DFT results

When W2ZrMoS8 (P3m1, trigonal) is calculated with rVV10, the shear modulus (Hill average) is 28.07 GPa, the Young's modulus (Hill average) is 71.85 GPa, the elastic constant C11 is 181.5 GPa, the elastic constant C12 is 62.63 GPa, the elastic constant C13 is 11.42 GPa and the elastic constant C33 is 55.98 GPa.